Formula; Symmetry; System; Theory; Remark; ΔEf [eV per atom]; measured
GaAlNP; P3m1, trigonal; -; LDA; -; -0.71; -
PbSiCS; R3m; -; PET-MAD-S 1.6+D3(BJ) (machine-learned potential); -; 0.38; -
Cd6Se2STe3; P31m; -; PBEsol; -; -0.46; -
InGa2Al2As5; Cm, monoclinic; -; LDA; -; -0.36; -
ZnAl2Se4; I-4; -; LDA; -; -0.84; -
GaSe; P-6m2; sheet, 1 layer; PET-OMAD-S+D3(BJ) (machine-learned potential); -; -0.43; -
Ni3Ru5Ge2Si2; Pm, monoclinic; -; r2SCAN; -; -0.27; -
WMo3Se2Te6; Pm, monoclinic; -; SCAN; doubtful: it includes the strain energy of another functional's geometry; -0.31; -
MgYRu; Cmcm; -; PBE; doubtful: it includes the strain energy of another functional's geometry; -0.06; -
In5GaAs6; Cm, monoclinic; -; PBE; -; -0.25; -
YSc4N5; Immm, orthorhombic; -; PBEsol; -; -2.01; -
La3Sc; Imm2, orthorhombic; -; optB88-vdW; doubtful: it includes the strain energy of another functional's geometry; 0.11; -
BiSbSeTe2; R3m; -; PBE+D3; doubtful: it includes the strain energy of another functional's geometry; -0.34; -
CaMgTe4; P21/c; -; SevenNet-0 (machine-learned potential); -; -0.80; -
Ti2Se3Te; P3m1; -; PBE+D3(BJ); -; -0.89; -
B1 PbSe; -; -; SCAN; doubtful: it includes the strain energy of another functional's geometry; -0.57; formation enthalpy = -102.9 kJ/mol (298 K)